r2SCAN+rVV10 run on LiTbS2 in R-3m (remark: 4f levels left out) finished: calculated VBM–CBM gap = 2.2 eV
optB86b-vdW run on NbTeSe in No. 160 finished: calculated VBM–CBM gap = 0.0 eV
HSE06 run on ErBiO₃ in No. 73 (remark: 4f levels left out) finished: calculated VBM–CBM gap = 3.1 eV
GW (G0W0@r2SCAN) run on BiZn₈Ga₁₅Ge₈N₃₂ in No. 82, start: r²SCAN finished: calculated VBM–CBM gap = 1.7 eV